{"formula": "amorphous SiO2 with 4.1 OH/nm²", "case": "pentakis(dimethylamido)tantalum adsorbed, 1.45 nm² supercell", "xc": "ωB97M-V//r2SCAN+rVV10", "remark": "not checked against measurements; one patch of a glass that a learned potential made; the slab has a lower form", "adsorption energy for molecular (undissociated) adsorption, negative if favorable [eV]": -1.20}